First-principles data

| Crystal | Space group | Case | Functional | Remark | RPBE dissociative adsorption energy of N2 (adjacent fragments) [eV] |
|---|---|---|---|---|---|
| orthorhombic HfMoSi | Pnma, #62 | (101)-oriented surface | RPBE | on (101), next to Hf, Mo and Si | -1.69 |
| orthorhombic BCo2GdNi2 | Cmm2, #35 | (001)-oriented surface | RPBE | on the GdNi2 side of (001), next to Co, Gd and Ni | -0.67 |
| orthorhombic PPdSc | Pnma, #62 | (210)-oriented surface | RPBE | on (210), next to P, Pd and Sc | 1.87 |
| La2AgSi3 | Fmmm | (111) surface | RPBE | on (111), next to Ag, La and Si | -0.56 |
| orthorhombic HoRhSb | Pnma, #62 | (101)-oriented surface | RPBE | on (101), next to Ho, Rh and Sb | 1.45 |
| Fe6BP | C2 | (001) surface | RPBE | on (001), next to B and Fe | 0.63 |
| tetragonal Ga8RhSc2 | P4/mmm, #123 | (113)-oriented surface | RPBE | on (113), next to Ga and Sc | -0.16 |
| hexagonal InNZr2 | P6_3/mmc, #194 | (10-10)-oriented surface | RPBE | on (10−10), next to In and Zr | -0.47 |